First-principles data

crystal, symmetry, case, theory, remark, defect formation enthalpy ΔH_f [eV]
TlTi5Se8, C2/m, "neutral Ti vacancy (site 3 of 3), 28-atom cell, from the pure elements", MACE-MPA-0 (machine-learned potential), -, 2.1
Al2InAs3, P3m1, "neutral interstitial H atom (H_i), 54-atom host supercell, chemical potentials taken from the elemental phases", PBEsol+D3, doubtful: it includes the strain energy of another functional's geometry, 1.1
rhombohedral molybdenum diselenide, -, "neutral missing Se atom (v_Se) (site 1 of 2), 36-atom host supercell, Se-rich regime", rVV10, -, 2.6
Cd4MgSTe4, Cm, "neutral missing Te atom (v_Te) (site 2 of 4), 30-atom host supercell, chemical potentials taken from the elemental phases", PBE, -, 2.5
Si2GeN4, P1, "neutral Ge interstitial, 28-atom cell, from the pure elements", PBE, doubtful: it includes the strain energy of another functional's geometry, 4.7
Sb6SSe4Te4, Cm, "neutral missing Se atom (v_Se) (3-fold site), 30-atom host supercell, chemical potentials taken from the elemental phases", r²SCAN+D3(BJ), -, 1.5
Hf5ZrN6, P31m, "neutral N vacancy, 36-atom cell, from the pure elements", PET-OMat-S (machine-learned potential), -, 3.4
Al3Cu2, P-3m1, "neutral interstitial H atom (H_i), 30-atom host supercell, Al-rich regime", RPBE, doubtful: it includes the strain energy of another functional's geometry, 0.8